DFT results

formula, space group, system, theory, remark, result
monoclinic Ga₂InY₃La₃Ge₃, #5, under biaxial strain of +3% in the (001) plane, GGA-PBEsol, -, "average DOS within approximately ±0.4 eV of the Fermi level 0.789 states/eV per atom; energy difference ΔE with respect to the unstrained lattice 19.72 meV atom⁻¹; average in-plane normal stress (+ tensile, − compressive) 3.862 GPa"
monoclinic CoFe₂B₂, #10, -, HSE03, doubtful: the cell isn't fully relaxed, average DOS within approximately ±0.4 eV of the Fermi level 0.329 states/eV per atom; electron spin polarization in an energy window around E_F -50.90 %; maximum local spin moment 3.017 μB
PtRuNi2Si2, P4mm, -, HSE, -, average DOS within approximately ±0.4 eV of the Fermi level 0.407 states/eV per atom
Ge4Si3C, Pm, -, MS-B86bl, -, average DOS within approximately ±0.4 eV of the Fermi level 0.115 states/eV per atom
monoclinic Hf₂AsTe₂, #12, -, BEEF-vdW, -, average DOS within approximately ±0.4 eV of the Fermi level 0.328 states/eV per atom
orthorhombic WMoNb₃, #63, -, DFT-LDA, -, average DOS within approximately ±0.4 eV of the Fermi level 0.871 states/eV per atom
D019 SnNi₃, -, -, r2SCAN+rVV10, -, average DOS within approximately ±0.4 eV of the Fermi level 0.786 states/eV per atom
cubic In₄AsP₃, #221, -, DFT-LDA, -, average DOS within approximately ±0.4 eV of the Fermi level 0.484 states/eV per atom; excess enthalpy over a mechanical mixture of Fm3̄m InP and Fm3̄m InAs 9.459 meV atom⁻¹
monoclinic In₃Sc₆CdMg₂, #12, "(100) in-plane biaxial strain of +2.4%, no out-of-plane cell relaxation", AM05, -, average DOS within approximately ±0.4 eV of the Fermi level 0.956 states/eV per atom
monoclinic Al₃AgNi₂, #10, -, GGA-PBEsol, -, average DOS within approximately ±0.4 eV of the Fermi level 0.319 states/eV per atom; highest Γ-point phonon frequency of the simulation cell 349.0 1/cm
rhombohedral gallium (Ga), #166, under 2 GPa pressure, r²SCAN, -, average DOS within approximately ±0.4 eV of the Fermi level 0.207 states/eV per atom
tetragonal AuAgTi₄Zr₆, #139, -, optB86b-vdW, -, average DOS within approximately ±0.4 eV of the Fermi level 1.184 states/eV per atom